Computed values

Compound	Symmetry	Case	Theory	Result	measured
Ge2Sb2Te5	P3m1	-	r2SCAN+rVV10	E_form -0.08 eV/atom	Ge2Sb2Te5 (layered tetradymite-like, P-3m1): formation enthalpy -96.16 kJ/mol, or -0.1107 eV/atom (298 K, silver-saturated, extrapolated from 455-505 K, EMF of galvanic cells)
Bi2Sn2TeCl5	R-3m	-	r2SCAN+rVV10	atomic volume 30.6 Å³ per atom	-
PuNaF4	P-6, No. 174	-	DFT (r2SCAN)	E_form -3.76 eV/atom	-
TlMn2SbTe	P3m1, No. 156	-	DFT (r2SCAN)	atomic volume 29.9 Å³ per atom	-
LiVF3	R3c	-	DFT-PBE	magnetic moment per atom 0.60 μ_B/atom	-
LuRh3B	Pm-3m	-	DFT (r2SCAN)	incompressibility 204 GPa	-
SrMg4BeN4	R-3m	-	a learned potential, on a structure that the potential relaxed and DFT didn't	volume after relaxation with a machine-learning interatomic potential instead of DFT 13.33 Å³ per atom; E_f (MLIP energy and geometry, not DFT-relaxed) -0.889 eV/atom; energy relative to competing phases from a machine-learning potential, on a geometry optimized with the potential but not with DFT 76 meV per atom	-
K2SiN2	Ibam	no spin	r2SCAN+rVV10	computed E_g^dir 2.98 eV	-
Pd4Ge	I4/m, No. 87	-	DFT-PBE	E_form -0.33 eV/atom	-
tetracobalt nitride (Co4N)	Pm-3m, No. 221	double counting: fixed, kelvin: 600	PBEsol+DMFT at 600 K with a fixed double counting	proportion of states on the magnetic ions at the poorer edge of the DMFT band gap, defined as 0 if the gap is absent or set by a broad band 0.0 %; site-averaged persistent magnetic moment μ_Co in DMFT 0.9 Bohr magnetons	-
Co2BaSb2	I4/mmm, No. 139	-	r2SCAN+rVV10	mass per unit volume 7.36 g/cc; decomposition energy ΔE_d (compound minus competing phases) 180 meV per atom; crystal binding energy relative to isolated atoms 3.93 eV/atom; Fermi-level density of states 0.50 per eV per atom	-
CrAlO3	R3c, No. 161	double counting: following, kelvin: 600	PBEsol+DMFT at 600 K, paramagnetic	energy gap from paramagnetic DMFT 3.2 eV; largest long-lived local moment along one axis in paramagnetic DMFT 2.9 Bohr magnetons; largest unscreened (instantaneous) local moment along one axis within DMFT 3.08 Bohr magnetons	-
Hg3SeS3	P1	-	hybrid DFT (HSE06)	computed E_g^dir 1.84 eV	-
CrBaRbF5	I4/mmm, No. 139	-	r2SCAN+U+rVV10	atomic volume 16.6 Å³ per atom	-
KBaBe4As4	P4/mmm	-	DFT-PBE	atomic volume 19.9 Å³ per atom	-
Bi2CoFeO6	P4mm	-	r2SCANh	E_form -1.41 eV/atom	-
TiHfPb2O6	R3m, No. 160	compare: mixture	PBE against the same mixture	ΔE_PBE vs. competing-phase mixture 25 meV per atom	-
RhYB	P-6m2, No. 187	-	DFT (r2SCAN)	magnetic moment per atom 0.00 μ_B/atom	-
Bi3AlO6	R3	-	r2SCAN+rVV10	magnetic moment per atom 0.00 μ_B/atom	-
AlAuS2	P3221, No. 154	-	r2SCAN+rVV10	magnetic moment per atom 0.00 μ_B/atom	-
CuAlSi2As4	I-4	-	r2SCAN, on the structure from HSEsol	optical relative permittivity at the r²SCAN level 11.81	-
LiBa2IO6	Fm-3m	-	DFT-PBE	E_form -1.80 eV/atom	-
K4MnOF4	P21/m	-	DFT (r2SCAN)	E_form -2.68 eV/atom	-
beryllium molybdate (BeMoO4)	F-43m, No. 216	-	DFT (r2SCAN)	incompressibility 88 GPa	-
CrNiNaCl6	P-31c, No. 163	-	DFT-PBE	computed E_g^dir 0.74 eV	-
Ra2SI2	P-3m1, No. 164	-	DFT (r2SCAN)	atomic volume 47.8 Å³ per atom	-
Fe4O5	Cmcm, No. 63	-	DFT (r2SCAN)	computed band gap E_g 0.21 eV	-
Cs2AuScBr6	I4/mmm	-	hybrid DFT (HSE06)	computed E_g^dir 3.43 eV	-
Cr2TiAsO8	Imm2	-	DFT (r2SCAN)	atomic volume 9.7 Å³ per atom	-
FeCu3S8	R-3, No. 148	-	DFT-PBE	magnetic moment per atom 0.00 μ_B/atom	-
Re3Pa3Th4	P63mc, No. 186	-	DFT (r2SCAN)	incompressibility 93 GPa	-
Cr3Mn2O8	C2/m, No. 12	-	r2SCAN+U	computed band gap E_g 0.00 eV	-